Task: estimate the DFT (PBEsol) result for Sc₂InAlN₄ (space group Pmmm) (under biaxial strain of +0.75% in the (001) plane).
Answer: m_e* 0.27 m_e

Q: What does CHGNet 0.3.0 (machine-learned potential) give for LaFeNi4 (space group P-6m2)?
A: The cell volume per atom is 14.5 Å³/atom.

Q: What does CHGNet 0.3.0 (machine-learned potential) give for BaSrNb₂O₆ (space group Fm3̄m) (under biaxial strain of +1.5% in the (001) plane)?
A: The ΔE vs. the undeformed cell is 5.092 meV/atom and the mean biaxial stress (tension positive) is 4.154 GPa.

Q: What does DFT (PBE) give for ScHf₅ (space group P6̄2m) (pressurized to 4 GPa)?
A: The cell volume per atom is 21.7 Å³/atom.